PET-MAD-S 1.6 (machine-learned potential) predicts that a Pb-on-Ga substitution (Pb_{Ga}) (5-fold site) in intermetallic Ca2Zn4Ga3Al (C222) (1 of 9 replaced) has a substitutional energy of 0.55 eV.
r2SCAN gives a Cu-on-Fe substitution (Cu_{Fe}) (site 1 of 2) in Fe3O4 (triiron tetraoxide) (Amm2) (1 of 18 replaced) (remark: doubtful: the cells may differ in a second way, such as a distortion that only some of them made, so their differences needn't come from the stated change) a substitutional energy of 1.47 eV.
HSE06 gives a Be-on-Si substitution (Be_{Si}) in β-cristobalite silicon(IV) oxide (I-42d) (1 of 16 replaced) a substitutional energy of 7.18 eV.
r2SCAN+D3(BJ)-ATM predicts that a Sb-on-Se substitution (Sb_{Se}) (site 1 of 2) in beryllium cadmium selenide BeCdSe2 (Pna21) (1 of 16 replaced) (remark: doubtful: it includes the strain energy of another functional's geometry) has a substitutional energy of 2.96 eV.
TM predicts that Sb substituting for Si in InSiS3 (P-31m) (1 in 6) (remark: doubtful: it includes the strain energy of another functional's geometry) has a substitutional energy of 2.26 eV.
AM05 gives a Ta-on-Co substitution (Ta_{Co}) in CoSn2 (cobalt distannide) (I4/mcm) (1 of 8 replaced) (remark: doubtful: it includes the strain energy of another functional's geometry) a substitutional energy of 0.83 eV.
r2SCAN predicts that Mn substituting for Si in beta-ZrSi (Cmcm) (1 in 12) has a substitutional energy of 1.84 eV.
optB88-vdW predicts that a Cd-on-In substitution (Cd_{In}) in intermetallic Ta3In (Pm-3n) (1 of 8 replaced) (remark: doubtful: it includes the strain energy of another functional's geometry) has a substitutional energy of 0.55 eV.
r2SCAN+D3(BJ) gives Te substituting for S (site 2 of 3) in TiS3 (P21/m) (1 in 24) a substitutional energy of 0.95 eV.
PBEsol gives a La-on-Sc substitution (La_{Sc}) (site 1 of 3) in scandium manganese sulfide Sc3MnS6 (R3) (1 of 9 replaced) a substitutional energy of -0.31 eV.
r2SCAN+D3(BJ)-ATM gives a Sc-on-Lu substitution (Sc_{Lu}) in zircon lutetium vanadate (1 of 8 replaced) a substitutional energy of 0.73 eV.
r2SCAN gives a Sb-on-Nb substitution (Sb_{Nb}) (site 5 of 5) in CCrN5Nb5 (Pm) (1 of 10 replaced) (remark: not the ground state) a substitutional energy of 5.97 eV.